formula	space group	theory	calculated band gap [eV]
Rh₆NiPt	Cmmm, no. 65	HSE	0.0